{"formula": "α-Al2O3", "sg": "R-3c, No. 167", "case": "N–Y complex (N_O–Y_Al), charge 0, spin 1/2, about C1 symmetry, nucleus: O with 3 Al at 1.81 to 1.96 Å and 1 Y at 2.06 Å, 4.22 Å from the atom with the most spin", "xc": "HSE06", "isotropic ¹⁷O hyperfine coupling a [MHz]": -4.08, "axial ¹⁷O hyperfine coupling b (A∥ = a + 2b) [MHz]": -2.47, "quadrupole coupling eQVzz/h of ¹⁷O [MHz]": 3.03, "field-gradient asymmetry η": 0.76, "net spin on the atom (in its Voronoi cell) [electrons]": 0.013, "net s spin on the atom (in its PAW sphere) [electrons]": 0.001}
{"formula": "monoclinic ZrO2", "sg": "P2_1/c, No. 14", "case": "vanadium on the Zr site, charge +2, spin 1/2, about C1 symmetry, nucleus: O with 1 V at 1.71 Å and 2 Zr at 2.28 to 2.45 Å, 2.6 Å from the atom with the most spin", "xc": "HSE06", "remark": "a lower, rearranged state exists", "isotropic ¹⁷O hyperfine coupling a [MHz]": -4.73, "axial ¹⁷O hyperfine coupling b (A∥ = a + 2b) [MHz]": -4.26, "quadrupole coupling eQVzz/h of ¹⁷O [MHz]": -1.82, "field-gradient asymmetry η": 0.48, "net spin on the atom (in its Voronoi cell) [electrons]": 0.023, "net s spin on the atom (in its PAW sphere) [electrons]": 0.001}
{"formula": "baddeleyite-type HfO2", "case": "Sn–Zr complex (Sn_Hf–Zr_Hf), charge -1, spin 1/2, about C1 symmetry, nucleus: O with 2 Hf at 2.01 to 2.10 Å and 1 Sn at 2.07 Å, 2.07 Å from the atom with the most spin", "xc": "HSE06", "remark": "this charge is never the stable one", "isotropic ¹⁷O hyperfine coupling a [MHz]": -64.0, "axial ¹⁷O hyperfine coupling b (A∥ = a + 2b) [MHz]": -9.51, "quadrupole coupling eQVzz/h of ¹⁷O [MHz]": -2.07, "field-gradient asymmetry η": 0.55, "net spin on the atom (in its Voronoi cell) [electrons]": 0.061, "net s spin on the atom (in its PAW sphere) [electrons]": 0.007}
{"formula": "HfZrO4", "sg": "Pc", "case": "Al on Zr's site next to N on O's site, polar orthorhombic phase, Hf and Zr in alternate (001) planes, charge +1, spin 1/2, on the O site with 1 Hf and 2 Zr at a mean 2.11 Å, about C1 symmetry, nucleus: O with 1 Al at 1.92 Å and 2 Hf at 2.06 to 2.13 Å, 2.68 Å from the atom with the most spin", "xc": "DD-PBE0 on HSE06 geometries", "isotropic ¹⁷O hyperfine coupling a [MHz]": -4.95, "axial ¹⁷O hyperfine coupling b (A∥ = a + 2b) [MHz]": -3.17, "quadrupole coupling eQVzz/h of ¹⁷O [MHz]": 1.87, "net spin on the atom (in its Voronoi cell) [electrons]": 0.018}
{"formula": "β-Ga2O3", "sg": "C2/m, No. 12", "case": "Cd on the Ga site, charge +1, spin 1, on the Ga site with 6 O at a mean 2.00 Å, about Cs symmetry, nucleus: O with 3 Ga at 1.88 to 2.04 Å and 1 Cd at 2.20 Å, 2.78 Å from the atom with the most spin, mean of 2 alike", "xc": "DD-PBE0 on HSE06 geometries", "isotropic ¹⁷O hyperfine coupling a [MHz]": -9.12, "axial ¹⁷O hyperfine coupling b (A∥ = a + 2b) [MHz]": -8.63, "quadrupole coupling eQVzz/h of ¹⁷O [MHz]": -2.14, "net spin on the atom (in its Voronoi cell) [electrons]": 0.098}
{"formula": "cubic Y2O3", "sg": "Ia-3, No. 206", "case": "Co on the Y site, charge +2, spin 3, on the Y site with 6 O at a mean 2.28 Å, about C1 symmetry, nucleus: O with 1 Co at 1.83 Å and 3 Y at 2.40 to 2.46 Å, 1.83 Å from the atom with the most spin", "xc": "r2SCAN on HSE06 geometries", "remark": "a lower, rearranged state exists; in a test radical the isotropic part was over 25% off the all-electron value", "isotropic ¹⁷O hyperfine coupling a [MHz]": -14.9, "axial ¹⁷O hyperfine coupling b (A∥ = a + 2b) [MHz]": -2.67}
{"formula": "quartz (SiO2)", "sg": "P3_221, No. 154", "case": "Ga–S complex (Ga_Si–S_O), charge 0, spin 1/2, about C1 symmetry, nucleus: O with 2 Si at 1.59 to 1.62 Å, 3.02 Å from the atom with the most spin", "xc": "PBEsol on HSE06 geometries", "isotropic ¹⁷O hyperfine coupling a [MHz]": -1.37, "axial ¹⁷O hyperfine coupling b (A∥ = a + 2b) [MHz]": -5.95, "quadrupole coupling eQVzz/h of ¹⁷O [MHz]": -4.99, "net spin on the atom (in its Voronoi cell) [electrons]": 0.036}
{"formula": "MgO", "case": "Ga on the Mg site, charge 0, spin 1/2, about Oh symmetry, nucleus: O with 5 Mg at 2.06 to 2.11 Å and 1 Ga at 2.19 Å, 2.19 Å from the atom with the most spin, mean of 6 alike", "xc": "HSE06", "remark": "this charge is never the stable one", "isotropic ¹⁷O hyperfine coupling a [MHz]": -123, "axial ¹⁷O hyperfine coupling b (A∥ = a + 2b) [MHz]": -10.8, "quadrupole coupling eQVzz/h of ¹⁷O [MHz]": -1.13, "field-gradient asymmetry η": 0.00, "net spin on the atom (in its Voronoi cell) [electrons]": 0.076, "net s spin on the atom (in its PAW sphere) [electrons]": 0.013}
{"formula": "HfSiO4", "sg": "I4_1/amd, No. 141", "case": "Al–F complex (Al_Si–F_O), charge +1, spin 1/2, about C1 symmetry, nucleus: O with 1 Si at 1.63 Å and 2 Hf at 2.13 to 2.27 Å, 2.77 Å from the atom with the most spin", "xc": "r2SCAN on HSE06 geometries", "remark": "in a test radical the isotropic part was over 25% off the all-electron value", "isotropic ¹⁷O hyperfine coupling a [MHz]": -6.78, "axial ¹⁷O hyperfine coupling b (A∥ = a + 2b) [MHz]": -8.01}